DFT results

compound, symmetry, system, theory, remark, result
GeSi₂N₄, "P2₁/m, monoclinic", "neutral Geᵢ defect, 28-atom cell", DFT-PBE, doubtful: the result may have an error that comes from the set-up or the analysis, max. displacement of host atoms 2.048 Å
zinc-blende SiGe, "F4̄3m, cubic", "neutral Ge_{Si} defect, 32-atom cell, Ge-rich", DFT (LDA), doubtful: it includes the strain energy of another functional's geometry, formation energy E_f -0.02 eV
In₅AlAs₆, "P1, triclinic", "P_{As} defect (site 4 of 6), 1 in 12", DFT (r2SCAN), -, energy of substitution 0.02 eV
beta-ZrNCl, -, "S_{Cl} defect, 1 in 8", DFT (LDA), -, net μ_spin per cell 0.925 μ_B; maximum local spin moment 0.335 μ_B
TiVMnFe, "P4mm, tetragonal", "(110) surface plane, 8.1 Å film", AM05, doubtful, average DOS within approximately ±0.2 eV of the Fermi level 1.042 states/eV per atom
MgZnTe₂, "R3m, rhombohedral", "In_{Zn} defect, 1 in 7", DFT-PBEsol, "doubtful: the moment doesn't fit the electron count, so bands are partly filled on this k-mesh", net μ_spin per cell 0.774 μ_B; maximum local spin moment 0.161 μ_B
Mg₃Al₂Si₃N₈, "Pm, monoclinic", -, DFT (LDA), -, CBM effective mass 0.42 m_e
Ru₂PSb, "Pmn2₁, orthorhombic", "(010) surface plane, 12.9 Å film", DFT-PBE, -, average DOS within approximately ±0.2 eV of the Fermi level 0.736 states/eV per atom
Zr₂CO, "P4/mmm, tetragonal", -, DFT-PBEsol, -, ΔE_f -1.83 eV per atom
2H-MoTe2, P63/mmc, "Bi substituting for Mo, under -2% of biaxial strain in the (0001) plane, 1 in 8", DFT (LDA), -, calculated E_LUMO − E_HOMO 0.000 eV
Pb2STe, R-3m, "Cl substituting for Te, 1 in 7", DFT-PBEsol, -, energy of substitution -0.50 eV
NiAs-type NiS, -, "(112̄0) surface plane, 3.4 Å film", DFT (LDA), -, work function 5.25 eV
hexagonal WSi2, P6222, "neutral F interstitial, 27-atom cell, W-rich", r2SCAN+D3(BJ)-ATM+SOC, -, formation energy E_f 2.88 eV
In₂SeS, "R3m, rhombohedral", -, r2SCAN+D3(BJ), -, ΔE_f -0.71 eV per atom
NbWSe₄, "P3̄m1, trigonal", "As_{Se} defect (site 4 of 4), 1 in 24", PBE+D3(BJ), -, average DOS within approximately ±0.4 eV of the Fermi level 0.417 states/eV per atom
t-HfO₂, -, "(100) surface plane, 5.4 Å film", DFT-PBE, -, nearest-neighbor distance averaged over all atoms 2.062 Å; film thickness (nucleus to nucleus) 3.875 Å; minimum atomic pair distance r_min 2.041 Å